| crystal | symmetry | system | functional | remark | result |
|---|---|---|---|---|---|
| monoclinic (P21/c) Hf0.25Zr0.75O2 with Si on 6.25% of the cation sites | - | stress-free, one quasi-random Zr23Hf7Si2O64 cell | HSE06 | not checked against measurements | computed E_g (counting any defect levels) 5.50 eV |
| rutile TiO2 | P42/mnm | Cu on Ti's site, net spin 2 μB at charge -1 and 1 μB at charge -2 | r2SCAN | depends on the cell's size; this method missed its lab check | transition level ε(1-/2-) measured from the VBM 0.67 eV; transition level ε(1-/2-) measured down from the CBM 1.55 eV |